## Mo3W3Sn2 (R-3)
DFT-r2SCAN results
crystal density: 13.46 g/cm3
mean nearest-neighbour distance: 2.622 Å
unit-cell parameter a: 7.213 Å
lattice parameter c: 17.69 Å
average distance from the W site to its 14 nearest neighbors: 2.963 Å

## Pt6GeSi2 (Cmcm)
DFT-PBEsol results
DOS within ~0.4 eV of E_F: 0.268 states/eV per atom
relative energy vs. Fmmm ordering: -4.945 meV/atom

## trigonal In-Bi compound In4Bi (#164), shear strain of +1.2% between the [0001] and [11-20] directions
MACE-MPA-0 (machine-learned potential) results
E_strain: 0.049 meV/atom
stress in shear: 0.041 GPa

## HP1-SiS2, shear strain of +1.2% between the [010] and [100] directions
G0W0+BSE results
lowest direct exciton binding energy: 0.687 eV
refractive index n at 589 nm with electron-hole interaction: 2.206

## L12 FePd3, at 2.5 gigapascals
r²SCAN-L results
DOS within ~0.2 eV of E_F: 0.778 states/eV per atom
spin polarization near the Fermi level: -55.02 %
highest spin moment of any atom: 3.315 μ_B
observed: FePd3 (Pm-3m) at ambient pressure: ordered moment = 2.86 μB (for Fe, ordered alloy, neutron diffraction)

## tetragonal Ag-In compound AgIn8 (#139)
PET-OMAD-S (machine-learned potential) results
lowest zone-center optical phonon frequency (negative if imaginary): 24.92 1/cm

## tetragonal MgBeSi2As4 (#82)
LAK results
hole conductivity effective mass (directional harmonic mean): 0.285 m0

## SnWS4 (Pmma)
DFT-PBEsol results
remark: doubtful: the cells may differ in a second way, such as a distortion that only some of them made, so their differences needn't come from the stated change
E_f: -0.37 eV per atom

## tetragonal strontium vanadium manganese phosphide (SrVMnP2) (#119)
DFT-PBEsol results
remark: doubtful
cell volume per atom: 17.4 Å³ per atom

## rhombohedral strontium lanthanum hafnium oxide (SrLa2HfO6) (#148)
DFT-PBEsol results
hole conductivity effective mass (directional harmonic mean): 1.678 m0

## cubic C4H12Br4FeAs (#216)
rVV10 results
E_f: -0.36 eV per atom

## monoclinic W2ReS3Se3 (#8)
r²SCAN+D3(BJ) results
DOS within ~0.2 eV of E_F: 0.483 states/eV per atom

## CrHfF6 (I4/mmm), spins alternating (110) planes
DFT-r2SCAN results
cell volume per atom: 17.1 Å³ per atom

## hexagonal Pt2GeSi2 (#194)
DFT (LDA) results
cell volume per atom: 16.0 Å³ per atom

## tetragonal La-Zn-Al compound La2Zn5Al3 (#115), at 1.5 gigapascals
MACE-MPA-0 (machine-learned potential) results
cell volume per atom: 19.9 Å³ per atom

## rhombohedral Hg7Se5Te2 (#160), ε_biax = +1.5% in the (0001) plane, all other strains zero
DFT-PBEsol results
E_strain: 4.442 meV/atom
average in-plane stress (tensile positive): 1.525 GPa